formula  symmetry  case  method  remark  result
HgCd2Te2Se  Cmc21  Li on Hg's site  hybrid DFT (HSE06)  -  transition level above valence band (0/-1) 0.03 eV; transition level below conduction band (0/-1) 0.98 eV
In<sub>3</sub>AsSe<sub>3</sub>  Cm, #8  antimony incorporated on the selenium sublattice, site 2a at 0.68 0 0.53  r²SCAN+rVV10 with HSE06 band edges  further charges may be stable  unpaired electrons (charge 0) 1; unpaired electrons (charge -1) 0.00